DD-r²SCAN run on zinc-blende boron nitride, Si_B-V_N complex, lowest-energy configuration for each charge state (remark: not checked against measurements) finished: min eig(P_ij), elastic dipole tensor, q = +2, E_F − E_VBM = 0 (positive for expansion) = 3.0 eV, second-largest principal value of the elastic dipole tensor P_ij at q = +2 with the Fermi level at the valence band edge (positive sign for expansion) = 17.7 eV, most positive principal value of the elastic dipole tensor for charge state +2, Fermi level pinned at the VBM (positive for an expansive defect) = 17.7 eV
hybrid DFT (HSE06) run on diamond cubic elemental silicon, Zn_Si-Zn_Si complex, lowest-energy configuration for each charge state finished: min eig(P_ij), elastic dipole tensor, q = -2, E_F − E_VBM = 0 (positive for expansion) = -4.5 eV, second-largest principal value of the elastic dipole tensor P_ij at q = -2 with the Fermi level at the valence band edge (positive sign for expansion) = 9.0 eV, most positive principal value of the elastic dipole tensor for charge state -2, Fermi level pinned at the VBM (positive for an expansive defect) = 9.0 eV
DFT (r2SCAN) run on fluorite calcium difluoride, Sn_i defect, most stable configuration on the diffusion path (remark: depends on the cell's size; a rival form or path lies close; not checked against measurements) finished: lowest principal value of the force dipole tensor at defect charge q = 0 (positive when it dilates the crystal) = 16.3 eV, intermediate eigenvalue of the elastic dipole tensor in charge state 0 (positive for lattice expansion) = 17.5 eV, largest principal value of the elastic dipole tensor in charge state 0 (positive for lattice expansion) = 20.6 eV
DFT (r2SCAN) run on monoclinic ZrO2 (P21/c), interstitial Sb, in the lowest form on its migration path (remark: a rival form or path lies close; not checked against measurements) finished: min eig(P_ij), elastic dipole tensor, q = -1, E_F − E_VBM = 0 (positive for expansion) = 23.1 eV, second-largest principal value of the elastic dipole tensor P_ij at q = -1 with the Fermi level at the valence band edge (positive sign for expansion) = 28.1 eV, most positive principal value of the elastic dipole tensor for charge state -1, Fermi level pinned at the VBM (positive for an expansive defect) = 30.4 eV